Relaxed structures from a DFT study of Sn on In's site at the P core of the 30° Shockley partial in InP (F-43m)

They can include metastable forms and reference structures, such as a clean host or a free molecule. Learned potentials proposed many of the starting structures, and made any amorphous part.

The defect in the dipole's cell (In287P288Sn, charge -1), relaxed in r2SCAN:
576
Lattice="22.3452 -20.4671 0.9988 21.172 20.4671 -0.9253 0 0 16.707" pbc="T T T"
P 13.01 9.788 -0.409
In 27.553 7.227 -0.251
In 15.437 10.63 -0.276
In 29.912 10.664 -0.332
P 17.903 6.394 -0.232
P 25.148 6.378 -0.194
In 20.321 7.234 -0.193
P 20.295 9.79 -0.203
P 27.519 9.783 -0.248
In 22.709 10.642 -0.195
P 15.47 13.192 -0.246
In 17.895 14.042 -0.164
In 25.127 14.064 -0.177
In 25.221 3.822 -0.137
P 22.718 13.199 -0.148
P 17.968 16.599 -0.066
P 25.173 16.619 -0.082
In 20.393 17.468 -0.039
In 13.534 -3.014 0.238
In 27.998 -2.982 0.23
P 32.976 -3.744 0.368
In 11.182 -6.54 0.469
In 32.951 -6.325 0.482
P 11.218 -4.034 0.452
P 8.742 -7.263 0.637
In 6.397 -2.938 0.8
In 35.416 -2.93 0.854
P 6.6 -0.394 1.127
P 42.952 -0.441 1.118
In 4.213 0.434 1.096
In 40.562 0.424 1.178
P 9.973 -0.591 1.274
P 35.616 -0.398 1.288
P 4.42 2.993 1.276
In 6.881 3.769 1.353
P 6.935 6.348 1.438
In 35.925 3.886 1.523
P 35.971 6.437 1.56
In 9.364 7.189 1.61
P 11.886 2.902 1.72
P 33.52 3.128 1.692
In 31.148 7.295 1.707
P 31.133 9.84 1.736
In 11.796 10.666 1.661
In 14.287 3.814 1.832
P 14.245 6.377 1.755
P 28.765 6.39 1.831
In 16.667 7.225 1.846
P 16.656 9.784 1.823
In 26.322 10.646 1.847
P 19.187 2.979 1.943
In 28.828 3.829 1.89
P 21.531 6.381 1.902
In 23.942 7.231 1.895
P 23.914 9.788 1.89
In 19.076 10.633 1.883
P 19.096 13.191 1.927
P 26.324 13.202 1.894
In 21.511 14.048 1.948
P 31.264 -0.455 1.978
In 12.197 0.352 2.027
P 26.429 2.97 1.955
In 21.599 3.825 1.963
P 21.568 16.604 2.047
In 23.98 17.478 2.025
P 24.179 -0.443 2.099
In 19.345 0.428 2.115
In 26.578 0.415 2.066
P 21.931 -3.838 2.246
P 16.947 -0.423 2.15
P 19.529 -17.483 2.306
In 21.938 -16.621 2.262
P 22.009 -14.062 2.34
In 24.426 -13.213 2.348
P 19.586 -7.237 2.342
In 21.997 -6.393 2.329
In 17.092 -2.976 2.27
In 24.344 -2.994 2.26
In 33.506 0.661 2.335
In 17.202 -13.193 2.399
P 24.449 -10.653 2.37
P 17.205 -10.639 2.419
In 19.612 -9.793 2.37
In 26.873 -9.817 2.418
P 26.86 -7.255 2.38
In 14.75 -6.389 2.425
P 14.698 -3.834 2.363
P 29.234 -3.843 2.351
In 31.653 -2.954 2.392
In 9.963 -2.944 2.403
In 29.282 -6.401 2.456
P 31.731 -10.697 2.557
In 12.376 -9.808 2.561
P 12.358 -7.26 2.593
P 34.165 -7.223 2.598
In 7.55 -6.383 2.738
In 36.599 -6.402 2.83
P 7.591 -3.837 2.835
P 36.658 -3.842 2.924
In 39.106 -3.011 3.027
P 2.953 -0.432 3.136
P 39.365 -0.461 3.249
Sn 8.229 0.196 3.242
In 0.574 0.436 3.173
In 36.976 0.371 3.357
P 8.105 2.862 3.44
P 37.097 2.955 3.575
In 10.549 3.699 3.736
P 10.581 6.293 3.722
In 34.776 7.271 3.664
In 32.38 3.989 3.808
P 32.346 6.517 3.798
In 12.994 7.201 3.824
P 13.005 9.779 3.769
In 29.93 10.671 3.836
P 17.888 6.372 3.946
In 27.56 7.243 3.92
P 27.529 9.799 3.925
In 15.429 10.632 3.901
P 15.455 13.196 3.931
P 15.523 2.969 3.955
P 30.036 2.968 3.964
In 17.948 3.814 4.016
In 25.22 3.825 4.035
P 25.155 6.382 3.98
In 20.307 7.221 3.985
P 20.288 9.778 3.973
In 22.702 10.634 3.981
P 22.714 13.191 4.026
In 17.881 14.04 4.017
In 25.124 14.056 3.993
In 30.123 0.387 4.105
P 22.818 2.971 4.057
P 17.941 16.598 4.124
P 25.173 16.612 4.091
In 20.362 17.468 4.143
P 27.734 -0.454 4.191
P 20.584 -0.438 4.187
In 15.635 0.419 4.193
In 22.977 0.418 4.177
P 18.318 -3.84 4.35
In 20.719 -2.99 4.327
P 13.197 -0.433 4.286
P 23.126 -17.473 4.351
In 18.316 -16.631 4.402
In 25.551 -16.614 4.359
P 25.631 -14.055 4.441
In 20.8 -13.211 4.433
P 23.212 -7.246 4.425
In 18.378 -6.393 4.432
P 25.568 -3.851 4.367
In 13.462 -2.98 4.436
In 27.986 -2.997 4.413
P 18.391 -14.067 4.473
In 28.065 -13.229 4.506
P 20.816 -10.651 4.457
P 28.096 -10.661 4.518
In 16.003 -9.795 4.516
In 23.231 -9.804 4.454
P 15.977 -7.245 4.494
In 25.632 -6.407 4.456
P 32.99 -3.733 4.542
P 13.604 -10.654 4.614
In 30.522 -9.806 4.625
P 30.535 -7.23 4.564
In 11.113 -6.325 4.645
P 11.039 -3.739 4.621
In 32.954 -6.318 4.657
P 8.74 -7.247 4.806
In 35.456 -2.973 5.025
In 6.399 -2.949 4.953
In 33.592 0.654 5.133
P 6.488 -0.395 5.16
P 42.873 -0.439 5.314
In 4.117 0.448 5.25
In 40.485 0.425 5.384
P 35.835 -0.474 5.49
P 4.407 2.998 5.45
In 6.869 3.793 5.495
P 6.925 6.364 5.602
In 35.952 3.892 5.679
P 35.981 6.44 5.738
In 9.359 7.191 5.779
In 11.793 10.666 5.835
P 11.826 2.887 5.909
P 33.563 3.104 5.865
P 14.226 6.353 5.937
In 31.142 7.302 5.904
P 31.13 9.844 5.916
In 14.26 3.786 6.016
In 28.817 3.833 6.031
P 28.76 6.393 6.002
In 16.653 7.21 6.02
P 16.648 9.772 5.996
In 26.314 10.626 6.023
P 19.192 2.974 6.115
P 26.421 2.97 6.128
In 21.603 3.819 6.137
P 21.529 6.375 6.076
In 23.941 7.222 6.068
P 23.906 9.777 6.065
In 19.07 10.622 6.058
P 19.091 13.18 6.099
P 26.302 13.178 6.071
In 21.505 14.041 6.119
P 16.963 -0.438 6.237
P 31.469 -0.384 6.181
In 19.357 0.422 6.244
P 21.557 16.598 6.215
In 23.965 17.474 6.188
P 24.154 -0.448 6.288
In 26.543 0.415 6.265
In 21.916 -16.616 6.442
P 21.929 -3.842 6.429
In 17.099 -2.989 6.424
In 24.341 -2.999 6.44
P 19.506 -17.482 6.484
P 22.001 -14.057 6.518
In 24.418 -13.203 6.526
P 24.449 -10.644 6.547
In 19.615 -9.795 6.55
P 19.587 -7.24 6.524
In 21.998 -6.396 6.509
P 14.71 -3.859 6.491
P 29.261 -3.82 6.524
In 12.061 0.389 6.486
In 17.21 -13.191 6.573
P 17.208 -10.638 6.599
In 26.874 -9.806 6.596
P 26.87 -7.243 6.556
In 14.758 -6.412 6.58
In 29.293 -6.384 6.631
In 31.683 -2.909 6.568
P 31.728 -10.697 6.732
In 12.377 -9.817 6.691
P 12.359 -7.27 6.67
P 34.161 -7.224 6.775
In 7.53 -6.436 6.912
In 9.922 -3.085 6.864
In 36.594 -6.406 7.02
P 7.524 -3.894 7.014
P 36.643 -3.848 7.133
In 39.082 -2.996 7.219
P 2.902 -0.435 7.302
In 0.536 0.44 7.341
In 7.6 0.425 7.301
P 39.302 -0.443 7.477
In 36.913 0.451 7.613
P 8.073 2.947 7.616
P 9.893 -0.62 7.721
P 37.095 3.006 7.766
In 34.765 7.275 7.836
In 10.547 3.727 7.935
P 10.57 6.312 7.901
P 13.004 9.783 7.944
In 32.365 3.904 7.957
P 32.354 6.458 7.964
In 12.991 7.208 8.003
In 29.912 10.649 8.017
P 15.553 2.972 8.123
P 29.999 3 8.13
P 17.895 6.385 8.12
In 27.552 7.221 8.101
P 20.286 9.78 8.149
P 27.517 9.777 8.103
In 15.433 10.625 8.078
P 15.464 13.187 8.108
In 30.179 0.453 8.21
P 22.816 2.966 8.236
In 17.966 3.831 8.185
In 25.221 3.819 8.215
P 25.146 6.374 8.158
In 20.314 7.225 8.159
In 22.7 10.629 8.157
P 22.701 13.184 8.202
In 17.888 14.038 8.19
In 25.108 14.037 8.17
P 27.787 -0.437 8.338
In 15.846 0.434 8.341
P 17.955 16.595 8.291
P 25.128 16.59 8.263
In 20.377 17.466 8.322
P 13.506 -0.489 8.408
P 20.545 -0.435 8.363
In 22.946 0.412 8.361
P 23.115 -17.47 8.525
In 25.54 -16.604 8.531
P 18.302 -3.838 8.525
P 25.58 -3.843 8.542
In 20.707 -2.988 8.503
In 18.325 -16.619 8.59
P 25.624 -14.048 8.618
In 20.802 -13.206 8.615
P 20.821 -10.647 8.636
In 23.235 -9.8 8.635
P 23.219 -7.242 8.603
In 18.369 -6.394 8.608
In 25.638 -6.4 8.632
In 13.546 -3.041 8.602
In 27.999 -2.983 8.582
P 18.393 -14.059 8.655
In 28.06 -13.229 8.681
P 28.093 -10.661 8.695
In 15.99 -9.8 8.692
P 15.963 -7.245 8.671
P 30.531 -7.232 8.741
P 32.976 -3.743 8.722
P 13.581 -10.637 8.783
In 30.52 -9.808 8.801
In 11.179 -6.566 8.813
In 32.95 -6.324 8.835
P 11.222 -4.052 8.793
P 8.739 -7.279 8.98
In 6.348 -3.01 9.118
In 35.417 -2.929 9.21
P 6.37 -0.453 9.328
In 4.04 0.469 9.411
P 42.914 -0.444 9.512
P 35.62 -0.397 9.646
In 40.533 0.426 9.553
P 4.399 3.006 9.624
In 6.858 3.824 9.691
P 6.921 6.384 9.79
In 35.925 3.884 9.878
P 35.97 6.436 9.912
P 9.966 -0.64 9.971
P 33.519 3.127 10.047
In 9.361 7.2 9.966
In 11.796 10.67 10.014
P 11.894 2.919 10.056
P 14.246 6.38 10.108
In 31.147 7.289 10.06
P 31.132 9.834 10.089
In 14.305 3.821 10.183
In 28.827 3.826 10.242
P 28.764 6.386 10.184
In 16.67 7.226 10.199
In 23.941 7.225 10.247
P 16.656 9.785 10.176
P 23.908 9.781 10.242
In 19.077 10.632 10.237
In 26.317 10.63 10.2
P 26.311 13.185 10.242
P 31.264 -0.455 10.332
P 19.191 2.976 10.292
P 26.429 2.969 10.308
In 21.602 3.822 10.314
P 21.529 6.378 10.254
P 19.095 13.19 10.281
In 21.51 14.045 10.302
P 24.18 -0.444 10.449
In 12.25 0.4 10.42
In 26.578 0.414 10.418
P 21.567 16.602 10.402
In 23.979 17.471 10.38
P 16.968 -0.433 10.478
In 19.36 0.426 10.454
In 21.924 -16.615 10.626
P 21.932 -3.839 10.598
In 17.111 -2.987 10.617
In 24.345 -2.996 10.613
P 19.517 -17.481 10.665
P 22.002 -14.057 10.7
In 24.419 -13.207 10.712
P 24.445 -10.648 10.729
In 19.613 -9.795 10.725
P 26.859 -7.252 10.735
P 19.587 -7.24 10.696
In 21.998 -6.395 10.683
P 14.723 -3.861 10.707
P 29.233 -3.842 10.705
In 31.652 -2.953 10.746
In 33.507 0.661 10.692
In 17.202 -13.195 10.753
P 17.205 -10.641 10.772
In 26.87 -9.812 10.775
In 14.763 -6.415 10.771
In 29.281 -6.4 10.81
In 9.967 -3.113 10.784
P 31.729 -10.689 10.912
In 12.382 -9.836 10.904
P 12.372 -7.292 10.923
P 34.164 -7.221 10.952
In 7.542 -6.432 11.084
In 36.599 -6.401 11.185
P 7.566 -3.883 11.154
In 7.826 0.416 11.232
P 36.658 -3.842 11.281
In 39.105 -3.011 11.389
P 2.955 -0.439 11.516
P 39.361 -0.463 11.628
In 0.572 0.436 11.553
In 36.973 0.372 11.724
P 8.145 2.925 11.76
P 37.094 2.958 11.933
In 34.775 7.267 12.019
In 10.608 3.723 12.097
P 10.59 6.309 12.073
P 13.01 9.788 12.122
In 32.378 3.989 12.163
P 32.344 6.517 12.153
In 13.005 7.213 12.18
In 29.927 10.663 12.192
P 15.542 2.973 12.304
P 30.035 2.967 12.319
P 17.896 6.379 12.298
P 25.155 6.381 12.334
In 20.314 7.226 12.338
In 27.559 7.24 12.274
P 20.293 9.783 12.326
P 27.527 9.794 12.28
In 15.435 10.638 12.255
In 22.707 10.637 12.335
P 15.461 13.201 12.286
In 25.132 14.056 12.347
P 22.819 2.971 12.411
In 17.964 3.821 12.367
In 25.221 3.824 12.389
P 22.721 13.195 12.378
In 17.888 14.043 12.373
P 25.196 16.614 12.436
P 27.732 -0.454 12.546
P 20.591 -0.437 12.535
In 15.709 0.425 12.532
In 22.982 0.419 12.528
In 30.121 0.387 12.459
P 17.953 16.601 12.481
In 20.377 17.467 12.504
P 13.299 -0.457 12.598
P 23.127 -17.472 12.707
In 25.552 -16.615 12.722
P 18.324 -3.841 12.705
P 25.566 -3.85 12.723
In 20.723 -2.989 12.68
In 18.313 -16.629 12.764
P 18.388 -14.065 12.833
P 25.63 -14.056 12.802
In 20.796 -13.209 12.795
P 20.814 -10.649 12.815
In 23.229 -9.801 12.814
P 23.21 -7.243 12.782
In 18.381 -6.395 12.786
In 25.631 -6.407 12.813
In 13.498 -3.009 12.778
In 27.984 -2.997 12.768
In 28.059 -13.22 12.874
P 28.095 -10.655 12.876
In 16.003 -9.801 12.871
P 15.98 -7.251 12.851
P 30.535 -7.228 12.918
P 32.989 -3.732 12.896
P 13.604 -10.658 12.969
In 30.522 -9.803 12.982
In 11.135 -6.403 12.986
In 32.954 -6.316 13.011
P 11.096 -3.832 12.954
P 8.737 -7.254 13.164
In 6.441 -2.991 13.291
In 35.454 -2.973 13.381
P 6.722 -0.436 13.428
In 4.292 0.423 13.543
In 33.587 0.655 13.49
P 42.901 -0.442 13.7
In 40.507 0.425 13.754
P 4.451 2.982 13.789
P 35.827 -0.474 13.851
In 6.902 3.791 13.858
In 35.949 3.895 14.037
P 6.941 6.361 13.954
P 35.977 6.444 14.097
In 9.372 7.194 14.14
P 33.561 3.106 14.221
In 11.797 10.67 14.19
P 11.873 2.903 14.255
P 14.243 6.371 14.289
In 31.14 7.305 14.26
P 16.659 9.785 14.35
P 31.129 9.847 14.275
In 14.292 3.807 14.369
In 28.816 3.834 14.385
P 21.533 6.38 14.431
P 28.759 6.394 14.358
In 16.667 7.224 14.374
In 23.944 7.226 14.422
P 23.909 9.782 14.42
In 19.081 10.633 14.413
In 26.317 10.631 14.379
P 26.306 13.183 14.428
P 31.465 -0.384 14.535
P 19.198 2.98 14.471
P 26.42 2.971 14.483
In 21.607 3.825 14.492
P 19.107 13.191 14.454
In 21.523 14.052 14.475
In 24.013 17.487 14.545
P 16.993 -0.433 14.594
P 24.151 -0.446 14.645
In 19.379 0.428 14.599
In 26.54 0.416 14.62
P 21.595 16.61 14.569
In 12.174 0.39 14.738
P 19.514 -17.481 14.84
In 21.927 -16.621 14.803
P 21.927 -3.838 14.787
In 17.107 -2.984 14.779
In 24.339 -2.996 14.796
P 22.003 -14.06 14.876
In 17.206 -13.187 14.932
In 24.421 -13.206 14.889
P 24.449 -10.647 14.904
In 19.612 -9.791 14.907
P 19.583 -7.235 14.883
P 26.869 -7.244 14.912
In 14.761 -6.412 14.937
In 21.994 -6.393 14.866
P 14.72 -3.86 14.851
P 29.259 -3.82 14.879
In 31.681 -2.909 14.923
P 17.204 -10.634 14.959
In 26.875 -9.808 14.957
P 12.366 -7.281 15.039
In 29.292 -6.384 14.987
P 31.733 -10.694 15.086
In 12.379 -9.824 15.053
P 34.163 -7.221 15.128
In 9.963 -3.158 15.153
In 7.532 -6.427 15.277
In 36.597 -6.404 15.374
P 7.54 -3.885 15.382
P 36.648 -3.847 15.486
In 39.087 -2.996 15.572
P 3.073 -0.424 15.639
P 10.057 -0.677 15.742
In 0.663 0.428 15.684
In 7.749 0.398 15.676
P 39.303 -0.444 15.83
In 36.914 0.453 15.967
P 8.116 2.938 15.967
P 37.098 3.008 16.12
In 34.762 7.283 16.197
In 10.585 3.716 16.295
In 32.363 3.907 16.311
P 10.585 6.306 16.253
P 32.353 6.461 16.319
In 12.998 7.212 16.356
P 15.562 2.983 16.484
P 29.998 3.002 16.484
In 17.971 3.841 16.542
In 30.177 0.453 16.565
P 22.816 2.969 16.592
P 13.545 -0.463 16.74
P 20.541 -0.43 16.73
P 27.784 -0.437 16.693
In 15.872 0.445 16.697
In 22.944 0.415 16.721
P 23.149 -17.477 16.873
In 18.329 -16.619 16.944
In 25.576 -16.628 16.883
P 18.296 -3.829 16.888
P 25.579 -3.841 16.897
In 20.702 -2.983 16.861
P 18.394 -14.059 17.009
P 25.641 -14.067 16.967
In 20.802 -13.206 16.969
In 28.076 -13.246 17.044
P 28.098 -10.673 17.049
P 20.821 -10.647 16.99
In 23.235 -9.799 16.989
P 15.957 -7.235 17.036
P 23.218 -7.241 16.957
In 18.363 -6.386 16.966
In 25.637 -6.399 16.986
In 15.986 -9.79 17.052
P 30.532 -7.235 17.095
P 13.577 -10.629 17.151
In 30.522 -9.811 17.156
